- bare monoclinic HfO2(001), Cl atom (bonded to Hf of the surface) of reacted Cl2 (split into Cl (on Hf) and Cl (on O)), coverage 0.95 per nm²: r2SCAN+rVV10 (remark: the surface is metastable, as it has a lower form; other products may be lower) Cl–Hf bond length to the surface 2.38 Å, perpendicular height above the outermost heavy atom of the adsorbate-free substrate 0.9 Å